First-principles data

Crystal, Space group, System, Functional, Remark, Result, experiment
tetragonal ordered BaZr₀.₅Hf₀.₅O₃, "P4/mmm, No. 123", -, r2SCAN meta-GGA, doubtful, hole effective mass (harmonic mean over directions) 1.232 mₑ, -
rhombohedral B₆N₅As, "R32, No. 155", at 3 GPa, rev-vdW-DF2, -, hole effective mass (harmonic mean over directions) 0.462 mₑ, -
monoclinic LuGa₃O₆, "Cm, No. 8", -, DFT (PBE), doubtful, hole effective mass (harmonic mean over directions) 1.464 mₑ, -
rhombohedral ordered OsGe₀.₂₅Si₀.₇₅, "R3, No. 146", "(112̄0) in-plane biaxial strain of +3%, no out-of-plane cell relaxation", mBJ, doubtful, hole effective mass (harmonic mean over directions) 0.711 mₑ, -
tetragonal ordered In₀.₅Al₀.₅P, "P4̄m2, No. 115", -, GLLB-SC, -, hole effective mass (harmonic mean over directions) 0.302 mₑ, -
cubic Sr₂TiMnO₆, "Fm3̄m, No. 225", strained +1.8% in shear between [001] and [110], DFT-LDA, doubtful, hole effective mass (harmonic mean over directions) 2.685 mₑ, -
trigonal Al₂GaP₂As, "P3m1, No. 156", -, DFT-LDA, -, hole effective mass (harmonic mean over directions) 0.199 mₑ, -
HfZrO4, Pc, +1% biaxial strain in the (100) plane, r2SCAN meta-GGA, -, hole effective mass (harmonic mean over directions) 2.916 mₑ, -
trigonal Al₆PAs₃Sb₂, "P3m1, No. 156", -, optB88-vdW, -, hole effective mass (harmonic mean over directions) 0.272 mₑ, -
tetragonal ZrSi₄GeN₈, "I4̄, No. 82", -, DFT (PBE), doubtful, hole effective mass (harmonic mean over directions) 2.248 mₑ, -
calcite-type GaBO₃, -, "(0001) in-plane biaxial strain of +3%, no out-of-plane cell relaxation", DFT (PBE), doubtful, hole effective mass (harmonic mean over directions) 1.437 mₑ; E_strain 23.82 meV atom⁻¹, -
orthorhombic ordered Sn₀.₅Si₀.₅O₂, "Pmma, No. 51", at 1.5 GPa, DFT (PBE), doubtful, hole effective mass (harmonic mean over directions) 1.579 mₑ, -
orthorhombic GeSi₅, "Imm2, No. 44", strained +3.6% in shear between [100] and [001], r2SCAN meta-GGA, -, hole effective mass (harmonic mean over directions) 0.210 mₑ; E_strain 6.683 meV atom⁻¹; τ_shear 2.901 GPa, -
cubic CsI, "Fm3̄m, No. 225", -, PW91, -, hole effective mass (harmonic mean over directions) 1.181 mₑ, -
tetragonal LaBiAl₂O₆, "P4₂/mcm, No. 132", at 4 GPa, DFT (PBEsol), -, hole effective mass (harmonic mean over directions) 0.964 mₑ, -
WMoS4, P-6m2, -2% uniaxial strain along [11-20], optB88-vdW, -, hole effective mass (harmonic mean over directions) 0.763 mₑ; E_strain 5.035 meV atom⁻¹; σ_uniaxial (tensile > 0) -4.508 GPa, -
orthorhombic K₂Zn₃P₂Cl₂, "Ima2, No. 46", -, DFT (PBE), doubtful, hole effective mass (harmonic mean over directions) 1.690 mₑ, -
orthorhombic ordered Hf₀.₂₅Ti₀.₇₅O₂, "Cmmm, No. 65", -, DFT (PBE), -, hole effective mass (harmonic mean over directions) 2.688 mₑ, -
calcite-type ScBO3, R-3c, -, vdW-DF-cx, -, hole effective mass (harmonic mean over directions) 1.721 mₑ, -
hexagonal BeY₂As₂Te, "P6̄m2, No. 187", -, DFT (PBE), -, hole effective mass (harmonic mean over directions) 0.304 mₑ, -
monoclinic ScLuAl₂S₆, "P2₁/c, No. 14", -, rVV10, -, hole effective mass (harmonic mean over directions) 0.622 mₑ, -
orthorhombic Ta₂O₅, "Pmmn, No. 59", "+3% strain along the [001] axis, no transverse cell relaxation", DFT (PBE), -, hole effective mass (harmonic mean over directions) 2.268 mₑ, -
double perovskite Cs₂NaInCl₆, -, -, optB88-vdW, doubtful, hole effective mass (harmonic mean over directions) 1.626 mₑ, -
hexagonal ordered W₀.₅Mo₀.₅Te₂, "P6̄m2, No. 187", -, DFT-LDA, doubtful, hole effective mass (harmonic mean over directions) 0.542 mₑ, -
TiO2, P6222, -, TPSS, doubtful, hole effective mass (harmonic mean over directions) 1.749 mₑ, "TiO2 (anatase, I41/amd): hole mass 0.8 m_e (298 K)"
tetragonal K₃BaSe₂I, "P4/mmm, No. 123", -, rev-vdW-DF2, doubtful, hole effective mass (harmonic mean over directions) 0.495 mₑ, -
tetragonal Na₃V₆N₁₁, "P4bm, No. 100", -, r2SCAN+rVV10, -, hole effective mass (harmonic mean over directions) 1.621 mₑ, -
trigonal Cd₂ZnSeTe₂, "P3m1, No. 156", (0001)-plane biaxial strain: +0.75%, DFT (PBEsol), -, hole effective mass (harmonic mean over directions) 0.143 mₑ; E_strain 0.702 meV atom⁻¹; average in-plane stress (σxx + σyy)/2 (tensile > 0) 0.614 GPa, -
trigonal ordered Cd₀.₂₅Zn₀.₇₅S, "P3m1, No. 156", (0001)-plane biaxial strain: +2%, PW91, -, hole effective mass (harmonic mean over directions) 0.456 mₑ, -
SnGeSeTe, Pm, +3.6% shear strain between [100] and [010], r2SCAN+rVV10, -, hole effective mass (harmonic mean over directions) 0.407 mₑ; E_strain 3.992 meV atom⁻¹; τ_shear 1.269 GPa, -
cubic SrZrO₃, "Pm3̄m, No. 221", -, DFT (PBEsol), doubtful, hole effective mass (harmonic mean over directions) 1.266 mₑ, -
vacancy-ordered double perovskite Cs₂PtCl₆, -, "(001) in-plane biaxial strain of +1.5%, no out-of-plane cell relaxation", DFT (PBEsol), doubtful, hole effective mass (harmonic mean over directions) 3.311 mₑ, -